MACE-MPA-0 (machine-learned potential) predicts that LiCd2GaSe3S (space group Cm) has a heat of formation of -0.8 eV per atom.

PBEsol+DMFT gives tetragonal iron cobalt palladium arsenide FeCoPd2As2 (space group P-4m2) a computed band gap of 0.0 eV.